Calculated properties

GaAl7N8 (space group Cmmm), +2% biaxial strain in the (001) plane
functional: DFT-r2SCAN
volume: 8.7 Å³/atom

scandium aluminum nitride Sc₄Al₃N₇ (space group R3m, rhombohedral)
functional: DFT (LDA)
calculated smallest direct gap: 1.259 eV

BaZnAsH (space group P4/nmm, tetragonal)
functional: DFT-PBEsol
elastic constant C33: 52.43 GPa
elastic constant C44: 30.83 GPa
Poisson's ratio (Hill average): 0.255
longitudinal speed of sound in a polycrystal: 3.834 km/s
transverse speed of sound in a polycrystal: 2.198 km/s
elastic Debye temperature: 266.3 K

ruthenium molybdenum nitride Ru₃Mo₃N₄ (space group P4mm, tetragonal)
functional: DFT-PBEsol
net moment: 0.05 μB/atom